DFT results

gaseous ReO2(NMe2), name: (dimethylamido)dioxorhenium by binary-encounter-Bethe (BEB) theory on Hartree-Fock orbitals with an ωB97M-V threshold (remark: not checked against measurements; Hartree-Fock's electronic state may differ from DFT's) -> electron-impact total ionization cross section (TICS) at 10 eV 0.235 Å², electron-impact total ionization cross section (TICS) at 12 eV 0.603 Å², electron-impact total ionization cross section (TICS) at 15 eV 1.50 Å², electron-impact total ionization cross section (TICS) at 20 eV 4.07 Å², electron-impact total ionization cross section (TICS) at 30 eV 8.48 Å², electron-impact total ionization cross section (TICS) at 50 eV 12.5 Å²
gaseous Ni(CO)4, name: tetracarbonylnickel by binary-encounter-Bethe (BEB) theory on Hartree-Fock orbitals with an ωB97M-V threshold (remark: not checked against measurements; its ionization threshold is unsure; Hartree-Fock's electronic state may differ from DFT's) -> electron-impact total ionization cross section (TICS) at 10 eV 0.269 Å², electron-impact total ionization cross section (TICS) at 12 eV 0.612 Å², electron-impact total ionization cross section (TICS) at 15 eV 1.16 Å², electron-impact total ionization cross section (TICS) at 20 eV 2.58 Å², electron-impact total ionization cross section (TICS) at 30 eV 6.53 Å², electron-impact total ionization cross section (TICS) at 50 eV 10.8 Å²
gaseous MoO2(OEt), name: ethoxodioxomolybdenum by binary-encounter-Bethe (BEB) theory on Hartree-Fock orbitals with an ωB97M-V threshold (remark: not checked against measurements; Hartree-Fock's electronic state may differ from DFT's) -> electron-impact total ionization cross section (TICS) at 10 eV 0.0716 Å², electron-impact total ionization cross section (TICS) at 12 eV 0.220 Å², electron-impact total ionization cross section (TICS) at 15 eV 0.856 Å², electron-impact total ionization cross section (TICS) at 20 eV 3.24 Å², electron-impact total ionization cross section (TICS) at 30 eV 7.31 Å², electron-impact total ionization cross section (TICS) at 50 eV 11.2 Å²
gaseous PH2(NEt2), name: (diethylamino)phosphine by binary-encounter-Bethe (BEB) theory on Hartree-Fock orbitals with an ωB97M-V threshold (remark: not checked against measurements) -> electron-impact total ionization cross section (TICS) at 10 eV 0.340 Å², electron-impact total ionization cross section (TICS) at 12 eV 1.04 Å², electron-impact total ionization cross section (TICS) at 15 eV 2.45 Å², electron-impact total ionization cross section (TICS) at 20 eV 6.10 Å², electron-impact total ionization cross section (TICS) at 30 eV 11.6 Å², electron-impact total ionization cross section (TICS) at 50 eV 16.2 Å²
gaseous IrO, name: iridium monoxide by binary-encounter-Bethe (BEB) theory on Hartree-Fock orbitals with an ωB97M-V threshold (remark: not checked against measurements; Hartree-Fock's electronic state may differ from DFT's; a ground state's spin is unsure) -> electron-impact total ionization cross section (TICS) at 10 eV 0.0550 Å², electron-impact total ionization cross section (TICS) at 12 eV 0.408 Å², electron-impact total ionization cross section (TICS) at 15 eV 1.43 Å², electron-impact total ionization cross section (TICS) at 20 eV 3.05 Å², electron-impact total ionization cross section (TICS) at 30 eV 5.18 Å², electron-impact total ionization cross section (TICS) at 50 eV 6.85 Å²
gaseous AlO(OH), name: hydroxooxoaluminium by binary-encounter-Bethe (BEB) theory on Hartree-Fock orbitals with an ωB97M-V threshold (remark: not checked against measurements) -> electron-impact total ionization cross section (TICS) at 10 eV 0.0201 Å², electron-impact total ionization cross section (TICS) at 12 eV 0.432 Å², electron-impact total ionization cross section (TICS) at 15 eV 1.18 Å², electron-impact total ionization cross section (TICS) at 20 eV 2.48 Å², electron-impact total ionization cross section (TICS) at 30 eV 4.33 Å², electron-impact total ionization cross section (TICS) at 50 eV 5.94 Å²
gaseous FeI(CO)3, name: tricarbonyliodoiron by binary-encounter-Bethe (BEB) theory on Hartree-Fock orbitals with an ωB97M-V threshold (remark: not checked against measurements; Hartree-Fock's electronic state may differ from DFT's; a ground state's spin is unsure) -> electron-impact total ionization cross section (TICS) at 10 eV 0.440 Å², electron-impact total ionization cross section (TICS) at 12 eV 1.56 Å², electron-impact total ionization cross section (TICS) at 15 eV 3.23 Å², electron-impact total ionization cross section (TICS) at 20 eV 5.68 Å², electron-impact total ionization cross section (TICS) at 30 eV 10.1 Å², electron-impact total ionization cross section (TICS) at 50 eV 14.0 Å²
gaseous AlMe2Br, name: bromodimethylaluminium by binary-encounter-Bethe (BEB) theory on Hartree-Fock orbitals with an ωB97M-V threshold (remark: not checked against measurements) -> electron-impact total ionization cross section (TICS) at 10 eV 0.00301 Å², electron-impact total ionization cross section (TICS) at 12 eV 0.465 Å², electron-impact total ionization cross section (TICS) at 15 eV 2.02 Å², electron-impact total ionization cross section (TICS) at 20 eV 5.40 Å², electron-impact total ionization cross section (TICS) at 30 eV 9.54 Å², electron-impact total ionization cross section (TICS) at 50 eV 12.5 Å²
gaseous [GaI3]2, name: gallium triiodide dimer by binary-encounter-Bethe (BEB) theory on Hartree-Fock orbitals with an ωB97M-V threshold (remark: not checked against measurements) -> electron-impact total ionization cross section (TICS) at 10 eV 0.190 Å², electron-impact total ionization cross section (TICS) at 12 eV 2.88 Å², electron-impact total ionization cross section (TICS) at 15 eV 9.38 Å², electron-impact total ionization cross section (TICS) at 20 eV 18.4 Å², electron-impact total ionization cross section (TICS) at 30 eV 28.2 Å², electron-impact total ionization cross section (TICS) at 50 eV 33.9 Å²
gaseous RuCl2Br, name: bromodichlororuthenium by binary-encounter-Bethe (BEB) theory on Hartree-Fock orbitals with an ωB97M-V threshold (remark: not checked against measurements; Hartree-Fock's electronic state may differ from DFT's) -> electron-impact total ionization cross section (TICS) at 10 eV 0.0196 Å², electron-impact total ionization cross section (TICS) at 12 eV 0.245 Å², electron-impact total ionization cross section (TICS) at 15 eV 1.78 Å², electron-impact total ionization cross section (TICS) at 20 eV 5.16 Å², electron-impact total ionization cross section (TICS) at 30 eV 9.58 Å², electron-impact total ionization cross section (TICS) at 50 eV 13.1 Å²
gaseous CH3CHF, name: 1-fluoroethyl radical by binary-encounter-Bethe (BEB) theory on Hartree-Fock orbitals with an ωB97M-V threshold (remark: not checked against measurements) -> electron-impact total ionization cross section (TICS) at 10 eV 0.125 Å², electron-impact total ionization cross section (TICS) at 12 eV 0.283 Å², electron-impact total ionization cross section (TICS) at 15 eV 0.506 Å², electron-impact total ionization cross section (TICS) at 20 eV 1.45 Å², electron-impact total ionization cross section (TICS) at 30 eV 3.33 Å², electron-impact total ionization cross section (TICS) at 50 eV 5.19 Å²
gaseous BiBr2, name: bismuth dibromide by binary-encounter-Bethe (BEB) theory on Hartree-Fock orbitals with an ωB97M-V threshold (remark: not checked against measurements) -> electron-impact total ionization cross section (TICS) at 10 eV 0.302 Å², electron-impact total ionization cross section (TICS) at 12 eV 1.05 Å², electron-impact total ionization cross section (TICS) at 15 eV 3.51 Å², electron-impact total ionization cross section (TICS) at 20 eV 6.84 Å², electron-impact total ionization cross section (TICS) at 30 eV 10.5 Å², electron-impact total ionization cross section (TICS) at 50 eV 12.7 Å²
gaseous SnCl2(thf), name: dichloro(tetrahydrofuran)tin by binary-encounter-Bethe (BEB) theory on Hartree-Fock orbitals with an ωB97M-V threshold (remark: not checked against measurements) -> electron-impact total ionization cross section (TICS) at 10 eV 0.214 Å², electron-impact total ionization cross section (TICS) at 12 eV 0.811 Å², electron-impact total ionization cross section (TICS) at 15 eV 3.15 Å², electron-impact total ionization cross section (TICS) at 20 eV 7.78 Å², electron-impact total ionization cross section (TICS) at 30 eV 14.4 Å², electron-impact total ionization cross section (TICS) at 50 eV 19.9 Å²
gaseous V(OH)3, name: trihydroxovanadium by binary-encounter-Bethe (BEB) theory on Hartree-Fock orbitals with an ωB97M-V threshold (remark: not checked against measurements; Hartree-Fock's electronic state may differ from DFT's) -> electron-impact total ionization cross section (TICS) at 10 eV 0.0685 Å², electron-impact total ionization cross section (TICS) at 12 eV 0.168 Å², electron-impact total ionization cross section (TICS) at 15 eV 0.679 Å², electron-impact total ionization cross section (TICS) at 20 eV 2.27 Å², electron-impact total ionization cross section (TICS) at 30 eV 4.88 Å², electron-impact total ionization cross section (TICS) at 50 eV 7.38 Å²
gaseous pyrrole by binary-encounter-Bethe (BEB) theory on Hartree-Fock orbitals with an ωB97M-V threshold (remark: not checked against measurements) -> electron-impact total ionization cross section (TICS) at 10 eV 0.462 Å², electron-impact total ionization cross section (TICS) at 12 eV 1.19 Å², electron-impact total ionization cross section (TICS) at 15 eV 2.14 Å², electron-impact total ionization cross section (TICS) at 20 eV 4.19 Å², electron-impact total ionization cross section (TICS) at 30 eV 7.44 Å², electron-impact total ionization cross section (TICS) at 50 eV 10.2 Å²
gaseous WH2, name: tungsten dihydride by binary-encounter-Bethe (BEB) theory on Hartree-Fock orbitals with an ωB97M-V threshold (remark: not checked against measurements; Hartree-Fock's electronic state may differ from DFT's) -> electron-impact total ionization cross section (TICS) at 10 eV 0.213 Å², electron-impact total ionization cross section (TICS) at 12 eV 0.858 Å², electron-impact total ionization cross section (TICS) at 15 eV 2.26 Å², electron-impact total ionization cross section (TICS) at 20 eV 4.09 Å², electron-impact total ionization cross section (TICS) at 30 eV 6.00 Å², electron-impact total ionization cross section (TICS) at 50 eV 7.02 Å²
gaseous LaH2(OH), name: dihydrido(hydroxo)lanthanum by binary-encounter-Bethe (BEB) theory on Hartree-Fock orbitals with an ωB97M-V threshold (remark: not checked against measurements; Hartree-Fock's electronic state may differ from DFT's) -> electron-impact total ionization cross section (TICS) at 10 eV 0.487 Å², electron-impact total ionization cross section (TICS) at 12 eV 1.51 Å², electron-impact total ionization cross section (TICS) at 15 eV 2.99 Å², electron-impact total ionization cross section (TICS) at 20 eV 4.93 Å², electron-impact total ionization cross section (TICS) at 30 eV 7.02 Å², electron-impact total ionization cross section (TICS) at 50 eV 8.57 Å²
gaseous GeCl2I2, name: dichlorodiiodogermane by binary-encounter-Bethe (BEB) theory on Hartree-Fock orbitals with an ωB97M-V threshold (remark: not checked against measurements) -> electron-impact total ionization cross section (TICS) at 10 eV 0.0206 Å², electron-impact total ionization cross section (TICS) at 12 eV 0.891 Å², electron-impact total ionization cross section (TICS) at 15 eV 3.66 Å², electron-impact total ionization cross section (TICS) at 20 eV 8.53 Å², electron-impact total ionization cross section (TICS) at 30 eV 14.3 Å², electron-impact total ionization cross section (TICS) at 50 eV 18.1 Å²
gaseous CH2C≡CH, name: propargyl radical by binary-encounter-Bethe (BEB) theory on Hartree-Fock orbitals with an ωB97M-V threshold (remark: not checked against measurements) -> electron-impact total ionization cross section (TICS) at 10 eV 0.134 Å², electron-impact total ionization cross section (TICS) at 12 eV 0.476 Å², electron-impact total ionization cross section (TICS) at 15 eV 1.26 Å², electron-impact total ionization cross section (TICS) at 20 eV 2.55 Å², electron-impact total ionization cross section (TICS) at 30 eV 4.60 Å², electron-impact total ionization cross section (TICS) at 50 eV 6.31 Å²
gaseous HfCp2H2, name: bis(cyclopentadienyl)dihydridohafnium by binary-encounter-Bethe (BEB) theory on Hartree-Fock orbitals with an ωB97M-V threshold (remark: not checked against measurements; Hartree-Fock's electronic state may differ from DFT's) -> electron-impact total ionization cross section (TICS) at 10 eV 0.471 Å², electron-impact total ionization cross section (TICS) at 12 eV 2.38 Å², electron-impact total ionization cross section (TICS) at 15 eV 5.20 Å², electron-impact total ionization cross section (TICS) at 20 eV 10.7 Å², electron-impact total ionization cross section (TICS) at 30 eV 18.7 Å², electron-impact total ionization cross section (TICS) at 50 eV 25.1 Å²
gaseous IrOBr2, name: dibromooxoiridium by binary-encounter-Bethe (BEB) theory on Hartree-Fock orbitals with an ωB97M-V threshold (remark: not checked against measurements; its ionization threshold is unsure; Hartree-Fock's electronic state may differ from DFT's) -> electron-impact total ionization cross section (TICS) at 10 eV 0.0226 Å², electron-impact total ionization cross section (TICS) at 12 eV 0.248 Å², electron-impact total ionization cross section (TICS) at 15 eV 1.73 Å², electron-impact total ionization cross section (TICS) at 20 eV 4.74 Å², electron-impact total ionization cross section (TICS) at 30 eV 8.85 Å², electron-impact total ionization cross section (TICS) at 50 eV 12.2 Å²
gaseous Ga(vinyl)3, name: trivinylgallium by binary-encounter-Bethe (BEB) theory on Hartree-Fock orbitals with an ωB97M-V threshold (remark: not checked against measurements) -> electron-impact total ionization cross section (TICS) at 10 eV 0.0874 Å², electron-impact total ionization cross section (TICS) at 12 eV 1.17 Å², electron-impact total ionization cross section (TICS) at 15 eV 3.15 Å², electron-impact total ionization cross section (TICS) at 20 eV 6.80 Å², electron-impact total ionization cross section (TICS) at 30 eV 12.2 Å², electron-impact total ionization cross section (TICS) at 50 eV 16.6 Å²
gaseous TeH(SMe), name: hydrido(methanethiolato)tellurium by binary-encounter-Bethe (BEB) theory on Hartree-Fock orbitals with an ωB97M-V threshold (remark: not checked against measurements) -> electron-impact total ionization cross section (TICS) at 10 eV 0.471 Å², electron-impact total ionization cross section (TICS) at 12 eV 1.54 Å², electron-impact total ionization cross section (TICS) at 15 eV 3.40 Å², electron-impact total ionization cross section (TICS) at 20 eV 6.30 Å², electron-impact total ionization cross section (TICS) at 30 eV 9.87 Å², electron-impact total ionization cross section (TICS) at 50 eV 12.1 Å²
gaseous InH2Et, name: ethyldihydridoindium by binary-encounter-Bethe (BEB) theory on Hartree-Fock orbitals with an ωB97M-V threshold (remark: not checked against measurements) -> electron-impact total ionization cross section (TICS) at 10 eV 0.124 Å², electron-impact total ionization cross section (TICS) at 12 eV 0.655 Å², electron-impact total ionization cross section (TICS) at 15 eV 1.79 Å², electron-impact total ionization cross section (TICS) at 20 eV 4.21 Å², electron-impact total ionization cross section (TICS) at 30 eV 7.41 Å², electron-impact total ionization cross section (TICS) at 50 eV 10.1 Å²
gaseous GaMe2(OtBu), name: (tert-butoxo)dimethylgallium by binary-encounter-Bethe (BEB) theory on Hartree-Fock orbitals with an ωB97M-V threshold (remark: not checked against measurements) -> electron-impact total ionization cross section (TICS) at 10 eV 0.0871 Å², electron-impact total ionization cross section (TICS) at 12 eV 0.486 Å², electron-impact total ionization cross section (TICS) at 15 eV 1.85 Å², electron-impact total ionization cross section (TICS) at 20 eV 6.41 Å², electron-impact total ionization cross section (TICS) at 30 eV 13.2 Å², electron-impact total ionization cross section (TICS) at 50 eV 19.1 Å²
gaseous Ni(CO)3(PF3), name: tricarbonyl(trifluorophosphine)nickel by binary-encounter-Bethe (BEB) theory on Hartree-Fock orbitals with an ωB97M-V threshold (remark: not checked against measurements; its ionization threshold is unsure; Hartree-Fock's electronic state may differ from DFT's) -> electron-impact total ionization cross section (TICS) at 10 eV 0.156 Å², electron-impact total ionization cross section (TICS) at 12 eV 0.438 Å², electron-impact total ionization cross section (TICS) at 15 eV 0.936 Å², electron-impact total ionization cross section (TICS) at 20 eV 2.30 Å², electron-impact total ionization cross section (TICS) at 30 eV 6.75 Å², electron-impact total ionization cross section (TICS) at 50 eV 11.9 Å²
gaseous CHBrI, name: bromoiodomethyl radical by binary-encounter-Bethe (BEB) theory on Hartree-Fock orbitals with an ωB97M-V threshold (remark: not checked against measurements) -> electron-impact total ionization cross section (TICS) at 10 eV 0.260 Å², electron-impact total ionization cross section (TICS) at 12 eV 1.04 Å², electron-impact total ionization cross section (TICS) at 15 eV 2.85 Å², electron-impact total ionization cross section (TICS) at 20 eV 5.64 Å², electron-impact total ionization cross section (TICS) at 30 eV 8.94 Å², electron-impact total ionization cross section (TICS) at 50 eV 11.1 Å²
gaseous Mo(O2CH)2, name: bis(formato)molybdenum by binary-encounter-Bethe (BEB) theory on Hartree-Fock orbitals with an ωB97M-V threshold (remark: not checked against measurements; Hartree-Fock's electronic state may differ from DFT's) -> electron-impact total ionization cross section (TICS) at 10 eV 0.116 Å², electron-impact total ionization cross section (TICS) at 12 eV 0.388 Å², electron-impact total ionization cross section (TICS) at 15 eV 1.30 Å², electron-impact total ionization cross section (TICS) at 20 eV 3.49 Å², electron-impact total ionization cross section (TICS) at 30 eV 7.47 Å², electron-impact total ionization cross section (TICS) at 50 eV 11.3 Å²
gaseous AsH(SiH3), name: hydrido(silyl)arsenic by binary-encounter-Bethe (BEB) theory on Hartree-Fock orbitals with an ωB97M-V threshold (remark: not checked against measurements) -> electron-impact total ionization cross section (TICS) at 10 eV 0.148 Å², electron-impact total ionization cross section (TICS) at 12 eV 0.781 Å², electron-impact total ionization cross section (TICS) at 15 eV 2.24 Å², electron-impact total ionization cross section (TICS) at 20 eV 4.57 Å², electron-impact total ionization cross section (TICS) at 30 eV 7.43 Å², electron-impact total ionization cross section (TICS) at 50 eV 9.01 Å²
gaseous IrI(CO)3, name: tricarbonyliodoiridium by binary-encounter-Bethe (BEB) theory on Hartree-Fock orbitals with an ωB97M-V threshold (remark: not checked against measurements; Hartree-Fock's electronic state may differ from DFT's) -> electron-impact total ionization cross section (TICS) at 10 eV 0.461 Å², electron-impact total ionization cross section (TICS) at 12 eV 1.59 Å², electron-impact total ionization cross section (TICS) at 15 eV 3.83 Å², electron-impact total ionization cross section (TICS) at 20 eV 6.96 Å², electron-impact total ionization cross section (TICS) at 30 eV 12.2 Å², electron-impact total ionization cross section (TICS) at 50 eV 16.5 Å²
gaseous ZnMePh, name: methyl(phenyl)zinc by binary-encounter-Bethe (BEB) theory on Hartree-Fock orbitals with an ωB97M-V threshold (remark: not checked against measurements) -> electron-impact total ionization cross section (TICS) at 10 eV 0.426 Å², electron-impact total ionization cross section (TICS) at 12 eV 1.44 Å², electron-impact total ionization cross section (TICS) at 15 eV 3.36 Å², electron-impact total ionization cross section (TICS) at 20 eV 7.19 Å², electron-impact total ionization cross section (TICS) at 30 eV 12.7 Å², electron-impact total ionization cross section (TICS) at 50 eV 17.4 Å²
gaseous CFBr2, name: dibromofluoromethyl radical by binary-encounter-Bethe (BEB) theory on Hartree-Fock orbitals with an ωB97M-V threshold (remark: not checked against measurements) -> electron-impact total ionization cross section (TICS) at 10 eV 0.107 Å², electron-impact total ionization cross section (TICS) at 12 eV 0.339 Å², electron-impact total ionization cross section (TICS) at 15 eV 1.57 Å², electron-impact total ionization cross section (TICS) at 20 eV 3.77 Å², electron-impact total ionization cross section (TICS) at 30 eV 6.81 Å², electron-impact total ionization cross section (TICS) at 50 eV 9.32 Å²